r²SCAN+rVV10 gives substitutional nitrogen on the oxygen site (N_O) (site 2 of 3) in MnSr₂Ge₂O₇ melilite (1/28 substitution) (remark: doubtful: it includes the strain energy of another functional's geometry) a substitution energy of 4.63 eV.